DFT results

Rb₂CuVO₄ (Cmc2₁) | DFT-r2SCAN | formation energy -2.04 eV atom⁻¹
dehydrated dioptase (copper(II) metasilicate) | DFT-r2SCAN | formation energy -2.07 eV atom⁻¹
Tm₃ScS₆ (F222) | DFT-r2SCAN | formation energy -2.35 eV atom⁻¹
Bi₄MnFe₃O₁₂ (Cc) | DFT-r2SCAN | formation energy -1.52 eV atom⁻¹
SrMn7O8 (P21) | r2SCAN+U | formation energy -2.07 eV atom⁻¹
La₂TbScO₆ (P2₁/c), ISPIN = 1 | r2SCAN+U | formation energy -3.86 eV atom⁻¹
KPdSb₂ (R3m) | r2SCAN+rVV10 | formation energy -0.45 eV atom⁻¹
MgMo2Se7 (P21) | r2SCAN+rVV10 | formation energy -0.70 eV atom⁻¹
TiSn₂As₄ (P3̄m1) | r2SCAN+rVV10 | formation energy -0.25 eV atom⁻¹
Ga₂ZrO₃ (P2₁/c) | DFT-r2SCAN | formation energy -2.36 eV atom⁻¹
Ti₇B₃ (C2/m) | DFT-r2SCAN | formation energy -0.49 eV atom⁻¹
NiCu₂GeP₄ (P2₁) | r2SCAN+rVV10 | formation energy -0.19 eV atom⁻¹
LuRu₃B₂ (P6/mmm) | DFT-r2SCAN | formation energy -0.51 eV atom⁻¹
Cu₂SiO₅ (P1̄) | DFT-r2SCAN | formation energy -1.44 eV atom⁻¹
Fr2AgInCl6 (Fm-3m) | HSEsol | formation energy -1.52 eV atom⁻¹
Lu₂ZrO₅ (P2₁/c) | DFT-r2SCAN | formation energy -3.81 eV atom⁻¹
half-Heusler MgCuSb (F4̄3m) | DFT-r2SCAN | formation energy -0.34 eV atom⁻¹
TaNb2Te5 (C2/m) | r2SCAN+rVV10 | formation energy -0.50 eV atom⁻¹
higher manganese silicide Mn₄Si₇, ISPIN = 1 | DFT-r2SCAN | formation energy -0.02 eV atom⁻¹ [experimental value: Mn4Si7 (tetragonal, P-4c2): formation enthalpy -73.7 kcal/mol, or -0.291 eV/atom (298 K)]
Ag₄ZnS₃ (P1̄) | r2SCAN+rVV10 | formation energy -0.28 eV atom⁻¹
Sr₃AuPO₂ (P1̄), ISPIN = 1 | DFT-r2SCAN | formation energy -1.99 eV atom⁻¹
MgAg₄Bi₂ (P1̄) | r2SCAN+rVV10 | formation energy -0.04 eV atom⁻¹
BiAsS₃ (P2₁) | r2SCAN+rVV10 | formation energy -0.27 eV atom⁻¹
Rh₃V₂O₁₀ (P2₁/c) | DFT-r2SCAN | formation energy -1.64 eV atom⁻¹